## β-Si3N4(0001) (NH2: 6.0 nm⁻², NH: 6.0 nm⁻²), band of the N-H stretch of hydrogen-bonded NH2 bonded to Hf and Si (one mode per cell) at the reacting site before the step N-HfCl(NH2)2* + NH3 → N-Hf(NH2)3* + HCl (earlier: HfCl4 binds at N-H and loses Cl as HCl, then NH3 replaces the grafted group's Cl with NH2, releasing HCl (twice)), 1.5 nm² cell
PBEsol results
remark: such values missed their lab check in r2SCAN+rVV10
harmonic normal-mode frequency: 2963 cm-1

## clean Rh(111), ordered monolayer of the alcohol C10H5F17O (R-OH → RO* + ½ H2, R = 1H,1H,2H,2H-perfluorodecyl)
rev-vdW-DF2 results
remark: this kind of calculation missed its lab check
surface density that minimises the energy per adsorbed molecule (2.3, 2.68 and 3.22 compared): 2.68 molecules/nm²

## tetragonal strontium titanate (I4/mcm, no. 140), Ru_{Ti}, charge -1, spin 1/2, about C4h symmetry, nucleus: O with 1 Ti at 1.84 Å, 1 Ru at 2.03 Å and 4 Sr at 2.75 to 2.78 Å, 2.03 Å from the atom with the most spin, mean of 2 alike
HSE06 results
remark: some of the distortion may be the host's own
oxygen-17 hyperfine interaction tensor eigenvalue closest to zero: 0.06 MHz
intermediate-magnitude principal value of the ¹⁷O hyperfine tensor: 0.06 MHz
¹⁷O HFC principal value Aii (greatest in magnitude): 1.93 MHz
core contribution to the ¹⁷O Fermi contact term: -0.22 MHz

## ordered Ga0.25Al0.75P (P-43m, no. 215), Hf_{Al}, an ordered alloy
r²SCAN with HSE06 band edges + a polaron self-interaction correction results
remark: such peaks were too low in GaN; this method missed its lab check on levels
PL peak position for radiative hole capture by the 0 charge state: 1.64 eV

## monoclinic hafnium oxide (P2_1/c, no. 14), Cu_{i}-S_{O}, charge 0, spin 1/2, on the O site with 3 Hf at a mean 2.08 Å, about C1 symmetry, nucleus: Cu with 2 O at 1.98 to 2.31 Å, 1 S at 2.20 Å and 4 Hf at 2.65 to 2.84 Å, part of the defect and with the most spin
PBEsol on HSE06 geometries results
remark: not checked against measurements; this charge is never the stable one
e²Qq/h for ⁶³Cu: -33.7 MHz

## 4H-silicon carbide, Sc_{Si}-O_{C}, 4H polytype, charge +1, on the C site with 4 Si at 1.88 to 1.90 Å and the Si site with 4 C at 1.88 to 1.89 Å, atom: C with 3 Si at 1.83 Å and 1 Sc at 2.09 Å, 2.1 Å from the defect
r2SCAN results
ground-state partial charge on carbon from Bader analysis: -2.61 e
defect-induced change in the Bader charge on carbon: 0.12 e

## the second transition state in the aqueous cleavage of the Sc-O bond of Sc(OH)2(H2O)-OSc(OH)2(H2O) (a cluster model of Sc2O3) by HF2⁻, 3 further explicit waters, etchant at 1 mol/L, a path on which the metal first binds the new group; at this point: Sc-F forms
B3LYP-D4/C-PCM results
magnitude of the imaginary frequency ν‡: 115 cm-1
length of the forming Sc–F bond: 2.759 Å

## Mo (molybdenum) (Im-3m, no. 229), complex of an interstitial C atom and a substitutional P_Mo defect, 108-site supercell, 1.76 Å apart, sharing no host neighbours, C beside 5 Mo
PBEsol on rescaled r²SCAN geometries results
remark: not checked against measurements; the interaction reaches far, so further shells and periodic images may matter
binding energy (positive for attraction): 0.885 eV

## dissociation step *SiH3CH3 → *CH3 + *SiH3 on the (110) facet of W
rev-vdW-DF2 results
remark: not checked against measurements
reaction energy for separately adsorbed reactants and products: 0.02 eV

## InGaZnO4 (IGZO) (P2/m, no. 10), W_{In}, Ga and Zn ordered in rows, charge +2, spin 1/2, on the In site with 6 O at a mean 2.19 Å, about Ci symmetry, nucleus: In with 6 O at 2.13 to 2.30 Å, 3.34 Å from the atom with the most spin, mean of 2 alike
PBEsol on HSE06 geometries results
remark: sensitive to the k-mesh
e²Qq/h of ¹¹⁵In: 148 MHz
spin-up minus spin-down electron count in the atom's Voronoi cell: 0.005 electrons

## HfSiO4 (hafnium silicate) (I4_1/amd, no. 141), Ti_{Hf}-La_{Hf}, charge -1, atom: O with 1 Si at 1.62 Å, 1 Ti at 2.03 Å and 1 La at 2.34 Å, 2.0 Å from the defect
PBEsol ΔSCF on r²SCAN geometries results
remark: such values missed their lab check
O 1s binding energy shift with respect to the pristine bulk: -0.69 eV

## a-InZnO (In:Zn = 2:1), Zn atom (bonded to 3 O and 1 H; to 4 O without the defect; 1.67 Å from the defect) at an O vacancy holding one H (charge -1; as H on metal; the missing O was bonded to 2 In and 2 Zn; nearest metals Zn at 2.1 Å, Zn at 2.2 Å, In at 2.5 Å, In at 2.5 Å and In at 3.2 Å)
HSE06 on r²SCAN geometries results
remark: such values missed their lab check; a learned potential made the glass; the structure isn't a minimum in HSE06; it may ionize in a larger cell; metals trap two of the electrons, and in HSE06 such forms are almost never as stable as charge +1; includes a lasting rearrangement of the glass
⁶⁷Zn quadrupolar coupling constant C_Q: -16.3 MHz

## interstitial H near the interface of Al2O3 on In-terminated InP(001), 4.4 Å into the amorphous Al2O3 from interface 1, the upper cation-terminated (001) face of InP against Al2O3, bonded to 1 O at charge +1, bonded to 2 Al at charge -1
HISS results
remark: one site in one model; a metastable level in HSE06; the same calculation in HSE06 missed its lab check
Fermi level position above the InP VBM where the stable charge state changes between 0 and -1: 0.84 eV

## a-In–Ga–Zn–O with cation ratio In:Ga:Zn = 3:1:1, H atom (neighbours In at 1.73 Å (which has 4 O); nearest O at 2.47 and 2.71 Å) at an O vacancy holding one H (charge -1; as H on metal; the missing O was bonded to 2 In and 1 Ga; nearest metals In at 2.0 Å, Ga at 2.2 Å, In at 2.3 Å, In at 3.4 Å and Ga at 3.6 Å)
LAK on r²SCAN geometries results
remark: such values missed their lab check, which had only other elements; a learned potential made the glass; metals trap two of the electrons, and in HSE06 such forms are almost never as stable as charge +1
electric quadrupole coupling constant C_Q of the ²H nucleus: 0.059 MHz
electric field gradient asymmetry parameter: 0.10

## low quartz (silica), N_{O}-Al_{Si}, in its lowest form at each charge
HSE06 results
remark: the supercell may bias an open shell's anisotropy; not checked against measurements
slope of the defect formation energy versus biaxial strain in the (001) plane (tensile positive) for charge state 0: -66 meV/%
dE_f/dε for uniaxial stress ∥ [100] (ε > 0 in tension, q = 0, min. over orientations): -54 meV/%
highest slope of formation energy vs. tensile strain among defect orientations, uniaxial stress along [100], charge 0: -3 meV/%

## wurtzite aluminum nitride (P6_3mc, no. 186), Ge_{Al}-Ca_{Al}, charge +1, spin 1/2, about C1 symmetry, nucleus: Ca with 5 N at 2.17 to 2.90 Å, part of the defect, 2.21 Å from the atom with the most spin
DD-PBE0 on HSE06 geometries results
⁴³Ca quadrupolar coupling constant CQ: -3.43 MHz
spin-up minus spin-down electron count in the atom's Voronoi cell: 0.049 electrons

## Cl_i defect in amorphous Ga-Zn oxide, cation ratio Ga:Zn = 1:1, mean over sites
DD-PBE0 + transition-state theory with r²SCAN prefactors results
remark: a learned potential made the glass; not checked against measurements; a lower hop is often missed; one hop doesn't show how mobile it is
log10 of the lowest-barrier hop rate per second, charge -1, Cl moving to another site, at 100 °C: -5.5
log10 of the lowest-barrier hop rate per second, charge -1, Cl moving to another site, at 250 °C: -0.3
log10 of the lowest-barrier hop rate per second, charge -1, Cl moving to another site, at 400 °C: 2.6

## baddeleyite (zirconia), O_{i}-Ti_{Zr}, charge -2
r2SCAN results
Bader charge of one Zr atom 3.7 Å from the defect center: 2.65 e
Bader charge of one O atom 3.7 Å from the defect center: -1.28 e
Bader charge of one O atom 4.1 Å from the defect center: -1.37 e
Bader charge of one O atom 4.4 Å from the defect center: -1.35 e

## substrate-free film of 6 cation layers cut parallel to (100) from crystalline GeO2 of the α-PbO2 structure type (Pbcn), indexed on a 4.3 × 5.3 × 4.8 Å cell, with 3 H2O taken up on each face per 25 Å² cell
PBEsol on r²SCAN+rVV10 geometries results
remark: the same calculation in r2SCAN+rVV10 missed its lab check
surface energy per unit area (mean of both faces, relative to the crystal and free H2O at 0 K): -0.8 J m⁻²
energy of adsorption on the initially bare film, per H2O (negative when energetically favoured): -1.292 eV

## hydroxylated anatase-phase TiO2 (001), terminal OH site density 4.7 per nm², reaction O-H* + O-Ti(C5Me5)(OMe)2* → (O)2Ti(C5Me5)(OMe)* + MeOH (later ligand exchange; following O-H* + Ti(C5Me5)(OMe)3 → O-Ti(C5Me5)(OMe)2* + MeOH; the grafted Ti is bonded to one O of the surface), 1.28 nm² cell
ωB97M-V//r²SCAN+rVV10 results
remark: r2SCAN+rVV10 missed its lab check on barriers; a lower path may exist
activation barrier: 0.46 eV
reverse barrier height with respect to the products in their adsorbed state: 0.31 eV
Ea,overall incl. desorption (largest energy increase from any state to a later one): 0.60 eV

## the reaction Ta(NH3)Cp(CO)* → Ta(NH2)Cp(CO)* + H* on N-terminated ε-TaN(10-11)
harmonic transition-state theory on optB88-vdW//rev-vdW-DF2 results
remark: the same calculation in rev-vdW-DF2 missed its lab check on barriers; the barrier may be too low, as DFT didn't follow the whole path
log10 of the rate constant of the forward reaction in s⁻¹ at 200 °C: 4.0
log10 of the rate constant of the forward reaction in s⁻¹ at 300 °C: 5.5
log10 of the rate constant of the forward reaction in s⁻¹ at 400 °C: 6.7
log10 kb (s⁻¹ per site, unit coverages) at 300 °C: -8.9

## amorphous In-Ga oxide (In:Ga = 1:5), Ga atom (bonded to 6 O; 3.74 Å from the defect) at an O vacancy holding one H (charge -1; as H on metal; the missing O was bonded to 1 In and 2 Ga; nearest metals Ga at 1.6 Å, Ga at 2.0 Å, In at 2.2 Å, Ga at 3.3 Å and Ga at 3.3 Å)
r2SCAN results
remark: not checked against measurements; a learned potential made the glass; metals trap two of the electrons, and in HSE06 such forms are almost never as stable as charge +1; without the cell's charged background, about 0.2 eV higher per unit of positive charge; with the core hole its sign may differ
ΔEB(Ga 1s, initial state) with respect to the pristine-film Ga average: -0.22 eV
initial-state gallium 1s core-electron binding energy minus that of the same atom without the defect: 0.05 eV

## sapphire (alumina), Li_{Al}, net spin 1 μB at charge +1 and 0 μB at charge 0
r2SCAN results
remark: the spin is unsure; from an extrapolated curve; such barriers missed their lab check, and real ones can be far lower
classical hole-capture energy barrier from the crossing of the configuration-coordinate curves, initial charge 0: 0.12 eV
activation barrier for capture of a hole at charge 0, Marcus model: 0.17 eV

## the gas-phase reaction MoH2Cp2 + Si(NH2)4 → MoH2(NH2)Cp + Si(NH2)3(cyclo[CHCHCHCHCH]), second reactant: a molecular model of an amino group; surface modeled: silicon nitride
PBE0-D3(BJ)//ωB97X-D3(BJ) results
remark: not checked against measurements; the saddle lies below the separated products; another of the model's groups binds in the highest saddle, which may lie too low; a lower saddle may exist
enthalpy of activation at 298 K (singlet pathway, from separated reactants): 234.7 kJ mol⁻¹

## clean rutile SnO2 (110) surface, ordered monolayer of the phosphonic acid C8H19O3P (R-PO(OH)2 → RPO3H* + H*, R = octyl, H* on a surface anion)
BEEF-vdW on rev-vdW-DF2 geometries results
remark: not checked against measurements; sensitive to the slab's thickness; a small difference, which magnifies errors; at one density or more, not every molecule is bonded to the surface; at one density or more, a proton has passed between the heads, so the equation gives their average form
reaction energy per additional molecule as coverage goes from 3.11 to 4.66 nm⁻² (negative if favourable): -1.2 eV

## the product complex of the gas-phase protolysis Nb((CH3)3CN)(N(CH3)2)3 + N2H4 → Nb((CH3)3CN)(N(CH3)2)2(NH2NH) + HN(CH3)2, singlet
ωB97M-V//ωB97X-D3(BJ) results
remark: not checked against measurements
298 K enthalpy referenced to the isolated reactants: -65.7 kJ mol⁻¹

## H-terminated Si(110) (one H per surface Si atom), etch step (*Si)SiF3 → *SiF + SiF2(g) (SiF2 leaving; once the site has reacted with 2 HF), 1.25 nm² cell
r²SCAN+rVV10 results
remark: may include the relief of strain in an etched pit
zero-point correction to the reaction energy to the separated products: -0.09 eV

## Zn-Ti co-doped wurtzite Al0.67Sc0.33N with 2.08% Zn and 2.08% Ti on the cation sites, stress-free, one quasi-random Al30Sc16TiZnN48 cell, lowest unconstrained path found for polarization reversal in 48 formula units
HSE06 on r²SCAN+rVV10 geometries results
remark: not checked against measurements
transition-state energy for polarization switching, relative to the initial polar state: 62.2 meV per formula unit

## gaseous Mo(N(CH3)2)Cp(CO)2
ωB97X-D3(BJ) results
μ: 3.92 D

## the reaction SiH3CH3* → SiH2CH3* + H* on Ru/Si-terminated CsCl-type RuSi(110) precovered with 14.4 Si per nm², 0.97 nm² cell
harmonic transition-state theory on rev-vdW-DF2 results
remark: this method missed its lab check on clean surfaces' barriers
log10 of the rate constant of the forward reaction in s⁻¹ at 200 °C: 3.7
log10 of the rate constant of the forward reaction in s⁻¹ at 300 °C: 5.0
log10 of the rate constant of the forward reaction in s⁻¹ at 400 °C: 5.9
log10 of the reactive sticking coefficient at 300 °C: -7.4

## single H atom bound to the Co/Si-terminated CoSi(100) slab already bearing 6.0 I adatoms per nm², 1.17 nm² cell
optB88-vdW//rev-vdW-DF2 results
remark: the same calculation in rev-vdW-DF2 missed its lab check on clean surfaces
formation energy with H2(g) as the reference state: -0.07 eV
adsorption energy relative to that on the clean surface (positive = destabilized): 0.13 eV

## a-InGaO (In:Ga = 2:1), O atom (bonded to 1 In and 2 Ga; 2.91 Å from the defect) at an O vacancy (charge 0; the missing O was bonded to 2 In and 2 Ga; nearest metals Ga at 1.6 Å, In at 2.1 Å, Ga at 2.2 Å, In at 2.4 Å and Ga at 3.4 Å)
HSE06 on r²SCAN geometries results
remark: such values missed their lab check; a learned potential made the glass; the structure isn't a minimum in HSE06
nuclear quadrupole coupling constant C_Q of ¹⁷O: 6.50 MHz